DFT-HSE06 predicts that Co<sub>4</sub>Ta<sub>2</sub>O<sub>9</sub> (P-3c1) has a theoretical least direct gap of 3.91 eV and a theoretical band gap with spin-orbit coupling of 3.90 eV.
DFT-HSE06 gives Ba<sub>2</sub>MnPoO<sub>6</sub> (Fm-3m) a theoretical least direct gap of 1.08 eV.